We ran r2SCAN+rVV10 on the SrBi<sub>2</sub>O<sub>4</sub>(100) (C2/m)/Ba<sub>2</sub>ZrO<sub>4</sub>(001) (I4/mmm) interface and found that its work of separation is 0.37 J/m², its shortest distance across is 3.07 Å and its interface dipole is 0.06 eV. When MgAs<sub>4</sub>(103) (P4<sub>1</sub>2<sub>1</sub>2) on a ZnGeAs<sub>2</sub>(100) (I-42d) substrate is calculated with r2SCAN+rVV10 with HSE06 band edges, the valence offset (film less substrate) is -0.41 eV and the conduction offset (film less substrate) is -0.03 eV. When the NiGe(101) (Pnma)/TeO<sub>2</sub>(110) (P4<sub>1</sub>2<sub>1</sub>2) interface is calculated with r2SCAN+rVV10, the shortest distance across is 1.83 Å and the interface dipole is 0.22 eV. When the interface between α-FeSi<sub>2</sub> and Si(110), with segregated B is calculated with r²SCAN, the interface energy is 1.41 J/m². We ran r2SCAN with HSE06 band edges on the interface between LaGa<sub>2</sub> and 6H-SiC(000-1) (remark: this method failed its lab check) and found that its electron barrier is 2.03 eV and its hole barrier is 0.88 eV. When crystalline ScWN<sub>2</sub> deposited on a-ZrO<sub>2</sub>, with 7 O/nm² at the interface is calculated with r²SCAN (remark: a learned potential made the glass), the work function of the parted electrode is 4.470 eV. We ran a dielectric-dependent hybrid + SOC on β-Al0.5Ga1.5O3/β-Al1.25Ga0.75O3 on β-Al0.75Ga1.25O3(001) (remark: this method failed a lab check: barrier for holes) and found that its hole barrier from the first layer into the second is 0.184 eV. When Mn3La on amorphous ZrO2 is calculated with r2SCAN with HSE06 band edges (remark: a learned potential made the glass; doubtful), the hole barrier is 4.356 eV. We ran r2SCAN+rVV10 on Y(0001) deposited on B-terminated Mo<sub>2</sub>B(001) (CuAl2 structure) and found that its work of separation is 3.56 J/m², its work of adhesion (at most twice the metal's surface energy) is 2.42 J/m², its contact angle is 0 degrees and its spacing is 1.81 Å. When the Nd(0001) (P6<sub>3</sub>/mmc)/TiAlN<sub>2</sub>(001) (P4/mmm) [rock salt (100)] interface is calculated with r2SCAN+rVV10, the work of separation is 1.75 J/m², the shortest distance across is 2.71 Å and the contact potential is 1.64 eV. We ran r2SCAN+rVV10 on the P(010) (Cmce)/RbHoS<sub>2</sub>(11-20) (R-3m) interface and found that its work of separation is 0.39 J/m², its shortest distance across is 3.18 Å and its interface dipole is 0.63 eV. When the GaP(110) (F-43m)/AgInTe<sub>2</sub>(110) (I-42d) interface is calculated with r2SCAN+rVV10, the work of separation is 0.55 J/m², the shortest distance across is 2.47 Å and the interface dipole is 0.42 eV. We ran r2SCAN+rVV10 on Zn(0001) deposited on V-terminated SrVO<sub>3</sub>(001) (cubic perovskite structure) and found that its work of separation is 0.77 J/m², its work of adhesion (at most twice the metal's surface energy) is 0.77 J/m², its contact angle is 71 degrees and its spacing is 2.52 Å. When the B<sub>6</sub>P(01-12) (R-3m)/AlP(110) (F-43m) interface is calculated with r2SCAN+rVV10, the work of separation is 2.32 J/m², the shortest distance across is 1.94 Å and the interface dipole is 0.16 eV. We ran r2SCAN+rVV10 on Pmc21 InGaN2(110) [wurtzite (10-10)] on Pmn21 Ag3PSe4(110) and found that its work of separation is 0.93 J/m², its shortest distance across is 2.15 Å and its interface dipole is -0.27 eV. When AuCu3 on GaN(0001) is calculated with r2SCAN with HSE06 band edges (remark: this method failed its lab check), the electron barrier is 1.07 eV and the hole barrier is 2.08 eV. When crystalline Rh<sub>3</sub>Hf deposited on a-ZrO<sub>2</sub>, with 2 O/nm² at the interface is calculated with r2SCAN with HSE06 band edges (remark: a learned potential made the glass; doubtful), the hole barrier is 3.496 eV. We ran r2SCAN+rVV10 with HSE06 band edges on CuBr(110) (F-43m) on a CdS(110) (F-43m) substrate (remark: not checked against measurements) and found that its valence offset (film less substrate) is 0.96 eV and its conduction offset (film less substrate) is 1.04 eV. When the interface between Au and GaN(0001) is calculated with r²SCAN, the interface energy is 1.05 J/m². We ran HSE06 + SOC on the junction between In<sub>0.5625</sub>Al<sub>0.4375</sub>As<sub>0.375</sub>Sb<sub>0.625</sub> and In<sub>0.375</sub>Al<sub>0.625</sub>As<sub>0.375</sub>Sb<sub>0.625</sub>, pseudomorphic on GaSb(001) and found that its electron barrier from the first layer into the second is 0.205 eV, its hole barrier from the first layer into the second is 0.122 eV, its computed first layer's gap is 0.865 eV and its computed second layer's gap is 1.192 eV. When Sn(100) deposited on AlN(11−20) (wurtzite structure) is calculated with r2SCAN+rVV10 (remark: this method failed its lab check), the work of separation is 0.98 J/m², the work of adhesion (at most twice the metal's surface energy) is 0.98 J/m² and the contact angle is 50 degrees. We ran r2SCAN+rVV10 on the CaMg<sub>2</sub>As<sub>2</sub>(0001) (P-3m1)/La<sub>2</sub>Zr<sub>2</sub>O<sub>7</sub>(110) (Fd-3m) interface and found that its work of separation is 0.86 J/m², its shortest distance across is 1.99 Å and its interface dipole is 0.94 eV. When CdTe(110) (F-43m) on a ZnSnSb<sub>2</sub>(110) (I-42d) substrate is calculated with r2SCAN+rVV10 with HSE06 band edges (remark: not checked against measurements), the valence offset (film less substrate) is -0.78 eV and the conduction offset (film less substrate) is 0.15 eV. We ran r2SCAN+rVV10 with HSE06 band edges on the YSb(100) (Fm-3m)/AlN(10-10) (P6<sub>3</sub>mc) interface (remark: this method failed a lab check: a barrier's change between two metals on one substrate) and found that its electron barrier is 2.90 eV and its hole barrier is 2.74 eV. When I4/mcm Hf2Si(001) on Pm-3m RbHgF3(100) is calculated with r2SCAN+rVV10 with HSE06 band edges (remark: this method failed a lab check: a barrier's change between two metals on one substrate), the electron barrier is -0.50 eV and the hole barrier is 2.72 eV. When Rh2Si on Si(001), with segregated Zr is calculated with r²SCAN, the interface energy is 0.04 J/m². When Pnna BiTaO4(010) on I-42m Zr3GeO8(101) is calculated with r2SCAN+rVV10 with HSE06 band edges, the valence offset (film less substrate) is 0.61 eV and the conduction offset (film less substrate) is -0.89 eV. We ran r2SCAN+rVV10 on the SrCl<sub>2</sub>(110) (Fm-3m)/InSe(0001) (P6<sub>3</sub>/mmc) interface and found that its work of separation is 0.25 J/m², its shortest distance across is 3.33 Å and its interface dipole is -0.08 eV. When the CrSb(0001) (P6<sub>3</sub>/mmc)/PdCu<sub>3</sub>(110) (Pm-3m) interface is calculated with r2SCAN+rVV10, the work of separation is 3.23 J/m², the shortest distance across is 2.51 Å and the contact potential is -1.01 eV. We ran r2SCAN+rVV10 with HSE06 band edges on the Nb<sub>3</sub>Si<sub>2</sub>(100) (P4/mbm)/BaMg<sub>2</sub>P<sub>2</sub>(10-11) (P-3m1) interface (remark: this method failed a lab check: a barrier's change between two metals on one substrate) and found that its electron barrier is -0.01 eV and its hole barrier is 1.77 eV. We ran r2SCAN+rVV10 with HSE06 band edges on I4/mcm BaTe2(101) on P21/m HfSe3(101) and found that its valence offset (film less substrate) is 0.50 eV and its conduction offset (film less substrate) is 0.75 eV. When Sb(0001) deposited on LaAlO<sub>3</sub>(11−20) (rhombohedral perovskite structure) is calculated with r2SCAN+rVV10 (remark: this method failed a lab check: a work of adhesion's change between two substrates), the work of separation is 0.40 J/m² and the work of adhesion (at most twice the metal's surface energy) is 0.40 J/m².